ZrTi2Al5 (space group C2/m), neutral Al vacancy (VAl) (next to 6 Al, 4 Ti and 2 Zr), supercell of 32 atoms
functional: r2SCAN
average outward relaxation of the first-neighbor shell around the defect: -0.007 angstrom
maximum change in position of a host atom: 0.046 angstrom

Ta4Mo3Ir (space group Pmmm), neutral Mo vacancy (VMo) (8-fold site), supercell of 32 atoms
functional: r2SCAN
average outward relaxation of the first-neighbor shell around the defect: -0.046 angstrom
maximum change in position of a host atom: 0.051 angstrom

In4Ga3As2Sb5 (space group P1), neutral antisite Ga on the As sublattice (GaAs) (next to 1 Ga and 5 In), supercell of 28 atoms
functional: PBEsol
average outward relaxation of the first-neighbor shell around the defect: 0.070 angstrom
maximum change in position of a host atom: 0.200 angstrom

Y2PtPd5 (space group Pbam), neutral Pt-on-Y antisite, 32-atom cell
functional: PBEsol
average outward relaxation of the first-neighbor shell around the defect: -0.068 angstrom
maximum change in position of a host atom: 0.085 angstrom

PbSn2SSe2 (space group I4/mmm), neutral Sn vacancy (VSn), supercell of 30 atoms
functional: r2SCAN
average outward relaxation of the first-neighbor shell around the defect: 0.107 angstrom

Ti2TaRu6Al3 (space group P-3m1), neutral Ru vacancy (VRu) (next to 4 Al, 3 Ta and 1 Ti), supercell of 36 atoms
functional: r2SCAN
average outward relaxation of the first-neighbor shell around the defect: -0.022 angstrom
maximum change in position of a host atom: 0.066 angstrom

BaSrZn2SiSn (space group P3m1), neutral Zn-on-Sn antisite, 24-atom cell
functional: r2SCAN
average outward relaxation of the first-neighbor shell around the defect: -0.117 angstrom
maximum change in position of a host atom: 0.117 angstrom

Mg2YSnN (space group P4/mmm), neutral Sn vacancy (VSn), supercell of 30 atoms
functional: r2SCAN
average outward relaxation of the first-neighbor shell around the defect: 0.025 angstrom
maximum change in position of a host atom: 0.051 angstrom

CaYAgAl (space group F-43m), neutral Y vacancy (VY), supercell of 32 atoms
functional: r2SCAN
average outward relaxation of the first-neighbor shell around the defect: 0.122 angstrom
maximum change in position of a host atom: 0.174 angstrom

Ta2Mo2Se7Te (space group Pm), neutral Ta vacancy (VTa) (next to 4 Se and 2 Te), supercell of 24 atoms
functional: r2SCAN+D3(BJ)
average outward relaxation of the first-neighbor shell around the defect: -0.005 angstrom
maximum change in position of a host atom: 0.297 angstrom

Hf2WCr3 (space group R-3m), neutral antisite Cr on the Hf sublattice (CrHf), supercell of 24 atoms
functional: r2SCAN
remark: doubtful
average outward relaxation of the first-neighbor shell around the defect: -0.011 angstrom
maximum change in position of a host atom: 0.041 angstrom

MgCd2Sn2Se5 (space group Cm), neutral Se vacancy (next to 3 Cd and 3 Mg), 30-atom cell
functional: r2SCAN
average outward relaxation of the first-neighbor shell around the defect: -0.114 angstrom
maximum change in position of a host atom: 1.493 angstrom

V4CrFe3 (space group P4/mmm), neutral Fe vacancy (Vac_Fe) (8-fold site), supercell of 32 atoms
functional: PBEsol
average outward relaxation of the first-neighbor shell around the defect: -0.067 angstrom
maximum change in position of a host atom: 0.068 angstrom

Hf4Nb2Al3C3 (space group C2/c), neutral C vacancy (site 2 of 2), 24-atom cell
functional: r2SCAN
average outward relaxation of the first-neighbor shell around the defect: 0.060 angstrom
maximum change in position of a host atom: 0.098 angstrom

Ti3Nb2CN4 (space group I4mm), neutral Nb vacancy (VNb) (next to 4 C and 2 N), supercell of 50 atoms
functional: r2SCAN
average outward relaxation of the first-neighbor shell around the defect: 0.010 angstrom
maximum change in position of a host atom: 0.113 angstrom

SrGd2Al2O7 (space group I4/mmm), neutral Sr vacancy (VSr), supercell of 48 atoms
functional: PBEsol
average outward relaxation of the first-neighbor shell around the defect: 0.058 angstrom
maximum change in position of a host atom: 0.070 angstrom